Calculated properties

CaMg$_2$Hg$_2$ (space group I4/mmm), on the lattice of CaMg2Au2 / HSE06 (remark: without LO-TO splitting) / highest phonon wavenumber at q = 0 (without LO–TO splitting): 299 cm-1